1. NiVB in F-43m: r2SCAN modulus of elasticity in shear 57 GPa, Young's modulus (Y) 159 GPa
2. V3PdSb3 in C2/m: r2SCAN+rVV10 net magnetization 0.29 μ_B/atom
3. rhombohedral AlLaO3: HSE06 net magnetization 0.00 μ_B/atom
4. RhSc3O6 in R-3, (11-23) facet: r2SCAN+rVV10 (remark: may be polar) surface energy γ 1.84 J m⁻²